{"formula": "Ti substituting for Al at the coincidence interface of Al3Sc(111) with Ti(0001)", "case": "one solute atom per 0.87 nm², matched at 1:4 surface cells, rotated by 0°, Ti strained by -1.6% and -1.6%", "xc": "DFT (r2SCAN)", "remark": "not checked against measurements; an idealized interface, with no sites tried inside the Ti; the conductor would break within itself first", "E_seg,FS (substitutional site in bulk Al3Sc, solute on the Al3Sc fracture surface, negative if favourable) [eV]": 0.00}